With DFT-HSE06, we obtain for orthorhombic Cd3ZnSe2Te2 (Amm2, orthorhombic) a computed widest band gap in the vicinity of the Fermi level of 1.305 eV and a computed HOMO-LUMO gap of 1.305 eV.
With DFT (LDA), we obtain for Ge_Se (site 1 of 3) in monoclinic HfSe3 (P21/m, monoclinic) (site fraction 1/24) (remark: doubtful: it includes the strain energy of another functional's geometry) a substitution energy of 0.87 eV.
With DFT-HSE06, we obtain for Sb substituting for Cr in Ta2Cr (I4/mmm) (1 in 9) a substitution energy of -1.10 eV.
With mTASK, we obtain for a two-dimensional (2D) nanosheet of monoclinic AsS2 (C2, monoclinic) (1-layer) an electron affinity (EA) of 2.59 eV.
Experimentally, Y2O3 (cubic, Ia-3) has a mean surface energy of 1.66 J/m² (surface enthalpy). Calculations on a Gd2S3-type Y2O3(001) slab (6.4 Å thin film) with CHGNet 0.3.0 (machine-learned potential) yield a surface energy σ of 0.95 J m⁻².
Calculations on FePd8Ni2 (C2/m) with PET-OMat-S (machine-learned potential) yield a cell volume per atom of 14.3 Å3/atom.
With HLE16, we obtain for triclinic RbGaF3 (P1, triclinic) a computed widest band gap in the vicinity of the Fermi level of 6.009 eV and a computed HOMO-LUMO gap of 6.009 eV.
Calculations on a tetragonal Ba5Ga(110) slab (P4/mmm, tetragonal) (11.7 Å thin film) with DFT-r2SCAN yield an average nearest-neighbor distance ⟨dNN⟩ of 3.901 Å, a slab thickness between the outermost nuclei of 9.843 Å and a minimum interatomic distance of 3.409 Å.
Calculations on a tetragonal AgIn5(110) slab (P4/mmm, tetragonal) (6.9 Å thin film) with r2SCAN+rVV10 yield a work function φ of 4.20 eV.
With r2SCAN+D3(BJ), we obtain for neutral v_S (site 7 of 8) in trigonal Hf2TaSnS8 (P3m1, trigonal) (cell size N_atoms = 48) an average outward movement of the atoms coordinating the defect site of 0.001 Å and a maximum atomic displacement in the host lattice of 0.039 Å.
With r2SCAN+D3(BJ), we obtain for an orthorhombic Ca2MgO3(010) slab (Immm, orthorhombic) (11.6 Å thin film) a valence band maximum below the vacuum level of 4.44 eV.
With DFT-r2SCAN, we obtain for Ag substituting for Ir in Ir4Cu (I4/m) (3.12% Ag) a N(E) within ~0.4 eV of EF of 0.876 states/eV per atom.
Calculations on a two-dimensional (2D) nanosheet of triclinic PtTeCl2 (P-1, triclinic) (1-layer) with r2SCAN+rVV10 yield an E_form of -0.57 eV per atom.
Calculations on neutral v_S (site 2 of 3) in monoclinic Hf2S3Se (P21/m, monoclinic) (cell size N_atoms = 24) with r2SCAN+D3(BJ) yield an average outward movement of the atoms coordinating the defect site of 0.076 Å and a maximum atomic displacement in the host lattice of 0.090 Å.
Calculations on the (100) surface of Hf2Zr2Nb3N7 (C2/m) (9.9 Å film) with DFT-PBEsol yield a work function φ of 3.15 eV.
With DFT-r2SCAN, we obtain for a cubic Co3Al(110) slab (Fm-3m, cubic) (7.9 Å thin film) a magnetic moment of 1.22 μ_B/atom.